Calculated properties

When Sn2GeI6 (space group Fddd) is calculated with hybrid DFT (HSE06), the calculated VBM–CBM gap is 2.26 eV.
When the barium bismuth sulfide Ba4Bi2S7 (space group R-3m) is calculated with hybrid DFT (HSE06), the calculated VBM–CBM gap is 1.45 eV.
When RuTiGa14Bi8O36 (space group P2) is calculated with r2SCANh, the calculated VBM–CBM gap is 1.84 eV.
When the calcium tantalum oxide CaTa2O4 (space group Pbcm) is calculated with hybrid DFT (HSE06), the calculated VBM–CBM gap is 2.23 eV.
We ran hybrid DFT (HSE06) on CaMg2Mn2C5N10 (space group P-1) and found that its calculated VBM–CBM gap is 3.96 eV.
We ran G0W0 with spin-orbit coupling on VRb2CsSe3S (space group Pnma) and found that its calculated VBM–CBM gap is 2.94 eV.
We ran hybrid DFT (HSE06) on Ge4Te5 (space group P-3m1) and found that its calculated VBM–CBM gap is 0.00 eV.
When Mg15Te4Se11 (space group P21) is calculated with DFT (r2SCAN), the calculated VBM–CBM gap is 3.15 eV.